bare Mo(110), Cl atom (in ClW; bonded to W) of reacted WCl5 (split into ClW (on Mo) and 4 × Cl (on Mo)), coverage 0.89 per nm² / r2SCAN ΔSCF on r2SCAN+rVV10 geometries (remark: its lab check passed, but had no case like this; other products may be lower; a charge-transfer final state, so the main line may lie higher) / Cl 2p3/2 core-level binding energy relative to EF (calibrated against one experimental peak): 198.36 eV
gas-phase ion-pair formation e⁻ + GaBr3(NHMe2) → GaBr2(NHMe2)⁺ + Br⁻ + e⁻ / PBE0-D3(BJ)//ωB97X-D3(BJ) (remark: not checked against measurements) / thermochemical threshold Eth(0 K): 6.87 eV
adsorbate-free Si(001)-(2×1), reaction SiH4(g) → SiH3* + H* (dissociative adsorption) at the two atoms of one dimer (bare Ge and bare Ge), 2.36 nm² surface cell / transition-state theory on r2SCAN+rVV10 (remark: this method missed its lab check on barriers) / log10 of the number of barrier crossings per second per free site from the gas at 1 Torr, 400 °C: 1.8 / log10 of the number of barrier crossings per second per free site from the gas at 1 Torr, 600 °C: 2.2 / log10 of the number of barrier crossings per second per free site from the gas at 1 Torr, 800 °C: 2.5 / log10 of the number of barrier crossings per second per free site from the gas at 1 Torr, 1000 °C: 2.7 / common logarithm of the rate constant in s⁻¹ for the adsorbed reactant to cross the barrier at 400 °C: 8.5 / common logarithm of the rate constant in s⁻¹ for the adsorbed reactant to cross the barrier at 600 °C: 9.4
OH-terminated amorphous HfO2 (6.7 OH nm⁻²), surface O atom (bonded to 4 Hf; 3.2 Å below the surface's top heavy atom; one of 2 alike) / r2SCAN+rVV10 (remark: one small patch, and a learned potential made the glass) / smallest bond length d(O–Hf): 2.00 Å / largest bonded O–Hf distance: 2.79 Å
gaseous InMe(NCO)⁺, singlet, cation of: (isocyanato)(methyl)indium / ωB97X-D3(BJ) / zero-point vibrational energy: 1.356 eV / harmonic frequency of the softest vibrational mode: 26 cm-1 / highest harmonic vibrational frequency: 3201 cm-1
AlN(10-10) with NH2 on every surface Al and H on every surface N, one per atom, reaction N-AlMe2* + N2H4 → N-AlMe(NHNH2)* + CH4 (co-reactant's ligand exchange; following N-H* + AlMe3 → N-AlMe2* + CH4; the grafted Al is bonded to one N and one NH2 of the surface), 0.93 nm² surface cell / ωB97M-V//r2SCAN+rVV10 (remark: r2SCAN+rVV10 missed its lab check on barriers; a higher saddle may lie on the way; the saddle covers only part of the step) / transition-state energy relative to the adsorbed state: 2.30 eV / TS energy vs. separated reactants: 1.78 eV / reverse barrier from the adsorbed products: 2.44 eV / ΔE‡_overall, largest rise from any state to a subsequent one, desorption step included: 2.30 eV
InGaZnO4 (amorphous), random O atom, pristine structure / r2SCAN with a full core hole (remark: such values missed their lab check; a learned potential made the glass) / average K-edge X-ray absorption threshold of the 7 oxygen sites bound to 1 In, 1 Ga and 2 Zn, taken where the cross section reaches 0.25 Mb with 1 eV broadening and calibration against the measured peak of ZnO: 532.27 eV / 64-site mean of the normalised first moment M1/M0 of the O K-edge XAS (528–548 eV integration window, 1 eV broadening, calibrated against the measured ZnO peak): 538.56 eV / lowest of 64 site-resolved oxygen K-edge absorption centroids (taken from 528 to 548 eV, spectra broadened by 1 eV and calibrated to the experimental ZnO peak): 537.96 eV / centroid energy Ec of the O K-edge X-ray absorption spectrum (integration window 528–548 eV, 1 eV broadening, measured ZnO peak as energy calibrant, largest value for 64 sites): 539.22 eV / 1σ of the O K-edge XANES centroid (N = 64 sites): 0.27 eV / O K-edge XAS centroid (528–548 eV, 1 eV broadening, calibrated to the measured ZnO peak), averaged over the 5 sites bonded to 2 Ga and 1 Zn: 538.68 eV
gaseous Ti(NiPr2)(OMe)3 / PBE0-D3(BJ) / coordination bond length Ti-N, central atom to ligand: 1.883 Å / r_min(Ti–O), centre to ligand: 1.790 Å / longest Ti-O bond length, centre to ligand: 1.801 Å / IAO charge on the central Ti: 1.45 e / Bader partial charge on the Ti centre: 2.26 e
amorphous SiO2 with 4.1 OH per nm², tricarbonyl(1,3-cyclohexadiene)ruthenium adsorbed on a full inhibitor layer of (dimethylamino)trimethylsilane (bound by SiMe3(NMe2) + H* → SiC3H9* + C2H7N; 2.8 per nm²), 1.45 nm² cell, gas at 10 Pa / transition-state theory on optB88-vdW//r2SCAN+rVV10 (remark: not checked against measurements; one patch of a glass that a learned potential made; the slab has a lower form; with estimated vibrations) / log10 of the fractional coverage of physisorbed or chemisorbed intact molecules in equilibrium with the gas at 250 °C, not counting reactions: -7.8
polar o-Hf0.5Zr0.5O2 co-doped with cation-site Gd (3.12%) and anion-site F (1.56%), fully relaxed, single Zr16Hf15GdO63F SQS / r2SCAN+rVV10 / mean qB(Gd): 2.22 e / mean qB(Hf): 2.73 e / mean qB(Zr): 2.69 e / mean qB(O): -1.36 e / mean qB(F): -0.82 e
CCHCCHC(ads) → CHCCHC(ads) + C(ads) on Ru(10-11) / harmonic transition-state theory on rev-vdW-DF2 (remark: this method missed its lab check on barriers) / log10(kf/s⁻¹) at 200 °C: 8.2 / log10(kf/s⁻¹) at 300 °C: 9.0 / log10(kf/s⁻¹) at 400 °C: 9.7 / lg(k_rev/s⁻¹) at 300 °C, site-normalised, unit coverages: 2.0
gas-phase reaction TaFCl4 → TaCl4 + F / a collision-limit estimate on r2SCAN-D4//PBE0-D3(BJ) (remark: not checked against measurements) / upper bound on log10(k∞/s⁻¹) at 200 °C: -40.8 / upper bound on log10(k∞/s⁻¹) at 300 °C: -30.7 / upper bound on log10(k∞/s⁻¹) at 400 °C: -23.6
amorphous In-Ga-Zn-O (In:Ga:Zn = 1:1:2), O atom (bonded to 1 In, 1 Ga and 2 Zn at 1.88 to 2.31 Å), no defects, quench #6 / HSE06 on r2SCAN geometries (remark: such values missed their lab check; a learned potential made the glass; the sign means little, as η is near 1) / ¹⁷O NMR quadrupolar coupling parameter C_Q: -2.02 MHz
the gas-phase reaction BCl2(NHMe) → BHCl2 + HN=CH2 / r2SCAN-D4//PBE0-D3(BJ) (remark: not checked against measurements) / ΔH‡ (298 K), one step: 266.7 kJ/mol
H-terminated Si(001)-(2×1) except at the reaction site, reaction SiH4(g) → SiH3* + H* (dissociative adsorption) at neighbouring atoms of two dimers in one row (bare Si and bare Si), 2.36 nm² surface cell / r2SCAN+rVV10 (remark: this method missed its lab check on barriers; the saddle may be that of another motion) / transition-state energy relative to the adsorbed state: 0.15 eV / TS energy vs. separated reactants: -0.09 eV / barrier for the reverse reaction: 2.39 eV / overall barrier height, largest energy difference between any state and a later, higher one: 0.15 eV
[Fe(NO3)(H2O)5]²⁺(aq) ⇌ [Fe(NO3)(OH)(H2O)4]⁺(aq) + H⁺(aq), ligand, in any protonation state: nitrate / r2SCAN-D4/SMD//B3LYP-D4 with no outer waters and a literature proton hydration energy (remark: the same calculation in ωB97M-V/SMD missed its lab check; the method's mean absolute error on like measurements is 4.0 log units; a structure keeps a stray imaginary mode) / −log₁₀ Ka (T = 25 °C): -4.0
amorphous In-Ga-Zn-O (In:Ga:Zn = 2:1:2), O atom (bonded to 2 In, 1 Ga and 1 Zn; 3.38 Å from the defect) at an O vacancy holding one H (charge -1; as H on metal; the missing O was bonded to 2 In and 2 Zn; nearest metals In at 2.2 Å, In at 2.2 Å, Zn at 2.5 Å, Zn at 2.9 Å and Zn at 3.0 Å) / LAK on r2SCAN geometries (remark: such values missed their lab check; a learned potential made the glass; it may ionize in a larger cell; metals trap two of the electrons, and in HSE06 such forms are almost never as stable as charge +1; includes a lasting rearrangement of the glass) / ¹⁷O NMR quadrupolar coupling parameter C_Q: 1.28 MHz
vapor-phase ligand metathesis of WOCl4 with Al(CH3)3 giving WO(CH3)Cl3 and Al(CH3)2Cl / ωB97M-V//ωB97X-D3(BJ) / Eckart tunnelling factor κ at 100 °C for the highest TS: 1 / Eckart tunnelling factor κ at 200 °C for the highest TS: 1 / Eckart tunnelling factor κ at 300 °C for the highest TS: 1 / Eckart tunnelling factor κ at 400 °C for the highest TS: 1
otherwise clean Si(001)-2×1, with one P atom in the nearest like top site that isn't bonded to the site, reaction SiH2* → SiH* + H* (decomposition of an adsorbed fragment; the group's H moves to a surface Si atom that is bonded to its site) bridging neighbouring atoms of two dimers in one row (Si and Si), 2.36 nm² cell / HSE06-D3(BJ)//r2SCAN+rVV10 (remark: not checked against measurements; a structure isn't fully relaxed) / energy of reaction: 0.14 eV
NH/RuAl(100) (Al-terminated) / r2SCAN+rVV10//rev-vdW-DF2 (remark: the same calculation in rev-vdW-DF2 missed its lab check) / formation energy relative to NH3(g) and H2(g): -0.14 eV
H-containing amorphous SiOCN (11 at.% H, simulated as Si40O40N18C10H14), one NO molecule, bottleneck in one glass model, ring made of 7 Si, 2 N and 5 O atoms, centred 1.8 Å from the nearest unperturbed host atom, closest guest–host contact N–O at 2.40 Å / transition-state theory on r2SCAN+rVV10 (remark: not checked against measurements; the glass is a bond-switching model; the search can miss sites where the gas takes an electron or reacts; uncertain by an order of magnitude or more; a real film may be far more permeable) / log10 of that cell's dilute-gas permeability in mol/(m s Pa) at 200 °C: -33.2 / log10 of that cell's dilute-gas permeability in mol/(m s Pa) at 400 °C: -27.9
AlN in the flat-layer P6_3/mmc-type hexagonal structure (planarity imposed), 50% of cation sites occupied by In, fully relaxed, single Al24In24N48 SQS / PBEsol (remark: not checked against measurements) / cell length a: 3.506 Å / c lattice parameter: 4.619 Å
clean (100)-oriented TiN surface, Ru atom (in C5H5Ru; bonded to 5 C, and to N of the surface) of the adsorbed product of the step RuCp2 → Ru(C5H5)* + C5H5*, surface coverage 0.86 nm⁻² / r2SCAN ΔSCF on r2SCAN+rVV10 geometries (remark: its lab check passed, but had no case like this; its calibration, in a metal, may not carry over; the product may have lower forms; less sure for a transition metal in a compound) / Ru 3d5/2 core-level binding energy relative to EF (calibrated against one experimental peak): 279.59 eV
B-Nb2O5 (space group C2/c), Hf on Nb's site / DD-RSH-CAM (remark: this method missed its lab check on levels) / ZPL position for electron capture by a center of charge 0: 3.23 eV / reorganization energy for electron capture by the q = 0 defect: 1.68 eV / average vibrational quantum for electron capture by a centre of charge 0: 53 meV / Huang–Rhys factor S (lower bound, electron capture, q = 0): 31.5 / classical barrier for nonradiative electron capture in the 0 charge state: 0.36 eV / free-to-bound emission peak (radiative electron capture, initial q = 0): 1.55 eV